First-principles data

- Ga$_{5}$P$_{2}$As$_{2}$Sb [I$\bar{4}$m2, tetragonal], (100) surface, d$_{slab}$ = 6.0 Å: PBE work function 4.69 eV
- ordered Sc$_{0.8}$Al$_{0.2}$N [C2/m, monoclinic], (100) surface, d$_{slab}$ = 4.5 Å: PBE work function 3.50 eV
- HfZrNbTe$_{6}$ [Cm, monoclinic], two-dimensional structure, thickness 1 layer: PBE+D3(BJ) work function 4.61 eV
- HfTaSe$_{4}$, two-dimensional structure, -3% in-plane biaxial strain: PBE work function 4.76 eV
- FeB-type titanium monosilicide, (001) surface, d$_{slab}$ = 10.0 Å: PBE work function 4.08 eV
- D019 MoCo3 [P63/mmc], (0001) surface, 6.1 Å film: PBE work function 4.98 eV
- LiAlSi [P4/nmm], (001) surface, 19.9 Å film: r2SCAN+D3(BJ) work function 3.08 eV
- rock-salt InN [Fm-3m], (001) surface, 9.4 Å film: PBE work function 4.27 eV
- Ni2CuAl [Pmm2], (110) surface, 6.2 Å film: PBE work function 4.79 eV
- WP2 [C2/m], (110) surface, 5.8 Å film: PBE work function 4.87 eV
- fluorite-type cobalt disilicide [Fm$\bar{3}$m, cubic], (110) surface, d$_{slab}$ = 9.4 Å: PBE work function 4.72 eV [expt.: CoSi2 (Fm-3m): work function 4.4 eV (approximate mid-value of reported values)]
- Ti$_{3}$CN$_{2}$ [I4/mmm, tetragonal], (001) surface, d$_{slab}$ = 6.4 Å: PBE work function 2.93 eV